Simulation summary

Compound	Symmetry	Case	Functional	Substitution energy [eV]
rhombohedral Al4 As1 Ga1 Sb4	R3m	P substitutional on Sb (site 3 of 4), 1 in 28	HSE	-0.67